- La<sub>6</sub>PtZn<sub>5</sub> intermetallic (space group Cmmm, orthorhombic): r²SCAN DOS at the Fermi level (SOC included) 0.75 per eV per atom, cohesion energy calculated with SO coupling 3.43 eV/atom
- CaMg<sub>7</sub>Zn<sub>5</sub> intermetallic (space group Imm2, orthorhombic): r²SCAN ΔE<sub>f</sub> -0.13 eV/atom
- NH4FeBr3 (space group P1): r²SCAN+U+rVV10 shifted to the HSE06 gap absorption threshold for vertical transitions at α = 1 μm⁻¹ 3.94 eV, calculated E<sub>onset</sub> − E<sub>g</sub> 0.11 eV, absorption threshold for vertical transitions at α = 10 μm⁻¹ 4.68 eV, coefficient of direct absorption for 589 nm light 0.00 per μm, theoretical maximum power conversion efficiency of a 0.5 μm thick solar cell from direct absorption 0.1 %
- tungsten aluminum silicide (W<sub>6</sub>AlSi) (space group Pm-3, cubic): r²SCAN d<sub>NN</sub>(W–W) 2.46 Å, minimum W–Al interatomic distance 2.76 Å, minimum W–Si interatomic distance 2.76 Å